Computed values

transition-state theory on rev-vdW-DF2//r²SCAN+rVV10 run on clean Ru(0001), reaction [CH3S]* + HfCp(NMe2)3 → NMe2* + [CH3S]Hf(C5H5)(NMe2)2 (HfCp(NMe2)3 = (cyclopentadienyl)tris(dimethylamido)hafnium) at a full inhibitor layer of methanethiol (bound by MeSH → CH3S* + ½ H2; 6.3 per nm²), surface cell area 1.57 nm², p = 10 Pa (remark: not checked against measurements; from a constrained structure, not a true saddle; with estimated vibrations) finished: log10 of the first-order rate constant for reaction of the adsorbed species, in s⁻¹, at 250 °C = -22.4
rev-vdW-DF2 run on atomic F adlayer on Mo/N-terminated β-Mo2N(001), 1.08 nm² surface supercell finished: work function Φ at 9.3 nm⁻² = 7.08 eV, mean atoms-in-molecules (Bader) net charge per adsorbate at 9.3 per square nanometre = -0.58 e, work function Φ at 11.1 nm⁻² = 7.63 eV, mean atoms-in-molecules (Bader) net charge per adsorbate at 11.1 per square nanometre = -0.53 e, work function Φ at 13.0 nm⁻² = 7.78 eV, mean atoms-in-molecules (Bader) net charge per adsorbate at 13.0 per square nanometre = -0.54 e